Computed values

bixbyite indium oxide, Se$_\text{O}$ center, spin-polarized, total moment 0 μB at charge state +6 and 1 μB at charge state +5 by HISS (remark: it has rearranged away from the named sites; one charge is never the lowest (negative U); an unsure charge correction; from an extrapolated curve; such values missed their lab check) => relaxation energy (charge +5, from the geometry of charge +6) 2.36 eV
HZO (HfZrO$_{4}$) (space group Pc, monoclinic), H$_\text{i}$–Al$_\text{Zr}$, spin-polarized, total moment 0 μB at charge state 0 and 1 μB at charge state -1 by HSE06 hybrid DFT (remark: one charge is never the lowest (negative U); such values missed their lab check) => relaxation energy (charge 0, from the geometry of charge -1) 1.09 eV, Huang Rhys factor (charge 0, from the geometry of charge -1) 26, effective phonon energy (charge 0, along the 0/-1 configuration coordinate) 36 meV, effective phonon energy (charge -1, along the 0/-1 configuration coordinate) 33 meV
monoclinic hafnium oxide (space group P2$_{1}$/c, monoclinic), V$_\text{O}$–N$_\text{O}$, on O bonded to 3 Hf at 2.08 Å on average and O bonded to 3 Hf at 2.08 Å on average, magnetization 0 μB per cell at charge +3 and 1 μB per cell at charge +2, not the lowest-energy form at charge +3 by DD-r²SCAN (remark: a lower electronic state was found; one charge is never the lowest (negative U); such values missed their lab check) => relaxation energy (charge +3, from the geometry of charge +2) 2.15 eV, relaxation energy (charge +2, from the geometry of charge +3) 3.96 eV
gallium nitride (GaN), F$_\text{i}$–Li$_\text{Ga}$, spin-polarized, total moment 0 μB at charge state -1 and 1 μB at charge state -2 by HISS (remark: a lower electronic state was found; from an extrapolated curve; such values missed their lab check) => relaxation energy (charge -2, from the geometry of charge -1) 4.83 eV